Crystal & Symmetry & Functional & Cell volume per atom [A^3/atom] \\
\hline
cubic YAl$_{2}$ (yttrium dialuminide) & Fd$\bar{3}$m, cubic & revPBE+D3 & 19 \\